DFT results

CrMo5Si2 [P-4m2, no. 115] by r2SCAN -> electrons per atom (filled shells, Mo 4d) 5.3, band centre from the Fermi level (filled shells, Mo 4d) -3.14 eV, electrons per atom (filled shells, Cr 3d) 5.2, band centre from the Fermi level (filled shells, Cr 3d) -2.34 eV, electrons per atom (filled shells, Si 3p) 2.8, band centre from the Fermi level (filled shells, Si 3p) -4.40 eV
Ca3LaZn4 [P4/mmm] by r2SCAN -> electrons per atom (filled shells, La 5d) 2.9, band centre from the Fermi level (filled shells, La 5d) -1.54 eV, electrons per atom (filled shells, La 4f) 0.2, band centre from the Fermi level (filled shells, La 4f) -0.88 eV, electrons per atom (filled shells, Zn 3d) 10, band centre from the Fermi level (filled shells, Zn 3d) -7.19 eV
C12H12CoN2O6V2 [P-1, no. 2] by r2SCAN+rVV10 -> volume 10.3 Å³/atom
Cu2AgLiO2 [Ibam, no. 72] by r2SCAN -> field gradient Vzz (Cu) -7.73 ×10²¹ V/m², field gradient's asymmetry (Cu) 0.35, quadrupole coupling size (Cu) 41.1 MHz, highest NQR line (Cu) 21.0 MHz, field gradient Vzz (O) -0.92 ×10²¹ V/m², field gradient's asymmetry (O) 0.44
RbAuSe [Cmcm] by r2SCAN+rVV10 shifted to the HSE06 gap -> refractive index at long wavelengths 2.22, electronic permittivity 4.94, refractive index at 589 nm 2.35, birefringence at long wavelengths 0.392, birefringence at 589 nm 0.471, Abbe number 12
Fr2LiMoF6 [Fm-3m] by r2SCAN+U -> electrons per atom (filled shells, Mo 4d) 3.9, band centre from the valence band top (filled shells, Mo 4d) -2.27 eV, electrons per atom (filled shells, F 2p) 5.7, band centre from the valence band top (filled shells, F 2p) -3.67 eV
Rh5NiY6 [Cmmm, no. 65] by r2SCAN -> nearest neighbours (Y–Ni) 2.94 Å, nearest neighbours (Y–Rh) 2.95 Å
Ga3O3N [Pm, no. 6] by r2SCAN -> energy of formation -1.61 eV/atom
InAuAgZr [F-43m, no. 216] by r2SCAN -> unscreened plasma energy of free electrons 4.87 eV, lowest plasmon 12.13 eV, interband onset 0.37 eV, sunlight absorbed by an opaque piece 48 %, daylight through a 10 nm film 21 %, mean interband ε2 from 800 to 2500 nm 15
Li2Ti2Ir2GaSi [P-4m2] by r2SCAN -> field gradient's asymmetry (Si) 0.00
Al4InAu3Y2 [P-4m2, no. 115] by r2SCAN -> electrons per atom (filled shells, In 5p) 2.4, band centre from the Fermi level (filled shells, In 5p) -3.75 eV, electrons per atom (filled shells, Al 3p) 2.4, band centre from the Fermi level (filled shells, Al 3p) -3.39 eV
Sr2ErPaS6 [P21/c] by r2SCAN+rVV10 -> nearest neighbours (Pa–S) 2.62 Å, nearest neighbours (Er–S) 2.67 Å, nearest neighbours (Sr–S) 2.97 Å
Ca4Zn3In [I4/mmm] by r2SCAN -> bulk modulus 37 GPa
SrTiAs2O8 [C2/m, no. 12] by r2SCAN -> quadrupole coupling size (Ti) 28.1 MHz, highest NQR line (Ti) 6.00 MHz, field gradient Vzz (As) -7.31 ×10²¹ V/m², field gradient's asymmetry (As) 0.15, quadrupole coupling size (As) 55.0 MHz, highest NQR line (As) 27.6 MHz
K2TiF5 [Pnma] by r2SCAN+U -> elastic constant (C11) 64.5 GPa, elastic constant (C12) 20.5 GPa, elastic constant (C13) 25.6 GPa, elastic constant (C22) 98.9 GPa, elastic constant (C23) 22.0 GPa, elastic constant (C33) 63.5 GPa
SnNi5 [C2/m, no. 12] by r2SCAN -> magnetisation 0.28 T, spin polarisation at Fermi level -61 %
C13H12N4O2 [P-1, no. 2] by r2SCAN+rVV10 -> mean Bader basin volume (C) 9.8 Å³, mean Bader basin volume (H) 5.4 Å³, mean Bader basin volume (O) 16.6 Å³, mean Bader basin volume (N) 13.8 Å³
VAg2RbCl8 [P-1, no. 2] by r2SCAN+rVV10 -> electron mass (at 22° from [011]) 1.8 m_e, electron mass (at 18° from [01−1]) 14 m_e, electron mass (at 18° from the normal to the bc plane) 32 m_e
PtIr3Mg2Ge4 [P-4m2, no. 115] by r2SCAN -> electrons per atom (filled shells, Pt 5d) 9.0, band centre from the Fermi level (filled shells, Pt 5d) -4.46 eV, electrons per atom (filled shells, Ir 5d) 8.2, band centre from the Fermi level (filled shells, Ir 5d) -3.41 eV, electrons per atom (filled shells, Ge 4s) 1.4, band centre from the Fermi level (filled shells, Ge 4s) -9.88 eV
Cs3YTh2Te6 [C2/m] by r2SCAN+rVV10 -> mean Bader charge (Cs) 0.73 e, mean Bader charge (Y) 1.79 e, mean Bader charge (Th) 1.91 e, mean Bader charge (Te) -1.30 e
AlGaCaS4 [Cmcm, no. 63] by r2SCAN -> energy of formation -1.42 eV/atom
In3RhMgSc [Pmma, no. 51] by r2SCAN -> permittivity at 633 nm (ε1) -1.4, permittivity at 633 nm (ε2) 30
Ca3La3Pt4 [Amm2] by r2SCAN -> mean Bader charge (Ca) 1.17 e, mean Bader charge (La) 1.38 e, mean Bader charge (Pt) -1.85 e
Sn2Co3Zr2 [R3m, no. 160] by r2SCAN -> net moment 0.00 μB/atom